Calculated properties

DFT (r2SCAN) predicts that the (10-10) surface of Co2Al in P-3m1 has a workfunction of 4.4 eV. DFT (r2SCAN) gives AlIrMg2(0001) in P63/mmc a workfunction of 3.1 eV. DFT (r2SCAN) gives B3Ru2(10-12) in P63/mmc a workfunction of 4.9 eV. DFT (r2SCAN) gives Ag3F6Pb(01-18) in R-3 a workfunction of 5.8 eV. DFT (r2SCAN) predicts that Ba4Cu3Mn2O4S4(0 2 1) in Ibam has a workfunction of 2.9 eV. DFT (r2SCAN) gives the (001) surface of TiWAu in P4/nmm a workfunction of 4.9 eV. DFT (r2SCAN) gives AlCaNi2(1 1 0) in Fm-3m (spin-restricted) a workfunction of 2.8 eV. DFT (r2SCAN) predicts that Hf2Ni(3 0 1) in I4/mcm (spin-restricted) has a workfunction of 3.8 eV. DFT (r2SCAN) gives Ni2Se3(11-22) in P-31c a workfunction of 5.4 eV. DFT (PBEsol) predicts that the (001) surface of SrCoGa4 in Pmma (no spin) has a workfunction of 2.8 eV. DFT (r2SCAN) predicts that GePd2(0 1 4) in Pnma has a workfunction of 4.6 eV. r2SCAN+rVV10 predicts that Cu3GeSe4(0 0 1) in I-42m has a workfunction of 5.5 eV. DFT (r2SCAN) predicts that K3O4Pd2(0 1 0) in Cmcm has a workfunction of 2.3 eV. DFT (r2SCAN) predicts that PZr3(3 1 0) in P42/n has a workfunction of 3.2 eV. DFT (r2SCAN) gives O4Pd2Y(2 1 1) in I41/a a workfunction of 5.0 eV. r2SCAN+rVV10 gives Pd3Te2(1 3 0) in Cmcm a workfunction of 4.8 eV. DFT (r2SCAN) gives As4Ba3Cu4(1 2 1) in Immm a workfunction of 3.0 eV. DFT (r2SCAN) gives Ba3CaGa3(21-30) in P63/mmc a workfunction of 2.5 eV. DFT (r2SCAN) predicts that the (01-18) surface of VFe6Ge in R-3m has a workfunction of 4.7 eV. DFT (r2SCAN) gives the (001) surface of Ba3Ca4 in I4/mmm a workfunction of 2.2 eV. DFT (r2SCAN) predicts that Ag4Ge2Sr(1 3 1) in Cmmm has a workfunction of 4.0 eV. DFT (r2SCAN) gives CO2Sc3(1 0 3) in Immm a workfunction of 1.9 eV. DFT (r2SCAN) predicts that Cr3N2(20-25) in R-3c has a workfunction of 3.8 eV. DFT (r2SCAN) predicts that CoFe5(1 0 2) in P4/mmm has a workfunction of 4.5 eV. DFT (r2SCAN) gives OSn2Zr6(1 0 0) in P4/mnc a workfunction of 3.3 eV. r2SCAN+rVV10 gives a (10-14) slab of pilsenite (Bi4Te3) a workfunction of 4.4 eV. DFT (r2SCAN) predicts that the (061) surface of TaWB in Cmcm has a workfunction of 4.8 eV. DFT (r2SCAN) gives Hf2NZr(10-12) in P63/mmc a workfunction of 3.9 eV. r2SCAN+rVV10 gives the (11-1) surface of monoclinic BaBiO3 in C2/m a workfunction of 3.0 eV. DFT (r2SCAN) gives Al6Co(1 1 2) in Cmcm (spin-restricted) a workfunction of 4.1 eV. DFT (r2SCAN) predicts that the (110) surface of LaPd4Sb2 in P42/mnm has a workfunction of 4.5 eV. DFT (r2SCAN) gives the (0001) surface of In3Te2 in R-3m a workfunction of 5.0 eV.